First-principles data

* pair of bare W(110) and, as its reference, amorphous SiO2 with 4.1 OH/nm², initial uptake of (cyclopentadienyl)trimethoxohafnium with no inhibitor, under 10 Pa of precursor: transition-state theory on r2SCAN+rVV10 (no better than guessing on published processes) (remark: this method missed its lab check on sticking probabilities; first steps on ideal surfaces, not a film's selectivity; one patch of a glass that a learned potential made; the slab has a lower form; this approach missed its lab check on selectivity; uptake on W(110) may be too high) orders of magnitude by which uptake on W(110) is faster than on SiO2 at 150 °C 0.0, orders of magnitude by which uptake on W(110) is faster than on SiO2 at 250 °C 0.0, orders of magnitude by which uptake on W(110) is faster than on SiO2 at 350 °C 0.6